DFT results

compound; symmetry; system; theory; remark; result; measured
Nb2O5; Cmmm; -; HSE06@PBE; -; computed VBM–CBM gap 3.41 eV; Nb2O5 (phase not stated): band gap = 3.4 eV (n-type)
CoIrSi2; P21; -; PBEsol; -; mean distance between the iridium site and the 13 closest atoms 2.640 Å; -
monoclinic HfSiC2; Cm, no. 8; +1.2% shear strain between [001] and [010]; PBEsol; -; "hole effective mass (harmonic mean over directions) 1.128 m_0; strain energy E_s -0.014 meV per atom; shearing stress (τ) 0.004 GPa"; -
rhombohedral TaNb2V2N5; R3m, no. 160; at 4 GPa; revTPSS; -; N(E) within ~0.2 eV of E_F 0.612 states/eV per atom; -
cubic ZrN; -; -; optB88-vdW; -; "N(E) within ~0.2 eV of E_F 0.338 states/eV per atom; mean magnitude of the group velocity on the Fermi surface 10.15 10⁵ m/s"; -
tetragonal HgBr; I4/mmm, no. 139; +1.12% shear strain between [110] and [001]; HSE06@PBE; doubtful: the k-points may have missed a band edge, or a crossing of bands; computed VBM–CBM gap 2.70 eV; -
hexagonal Y2ScAlO6; P-6m2, no. 187; -0.5% biaxial strain in the (0001) plane; MACE-MPA-0 (machine-learned potential); -; "strain energy E_s 0.421 meV per atom; average in-plane stress (σ_xx + σ_yy)/2 (tensile > 0) -1.044 GPa"; -
w-AlN; -; +1% biaxial strain in the (0001) plane, other dimensions held; PBEsol; -; "⟨d_NN⟩ 1.906 Å; shortest Al–X distance (X in the first shell) 1.906 Å; longest Al bond length in the first coordination shell 1.912 Å"; -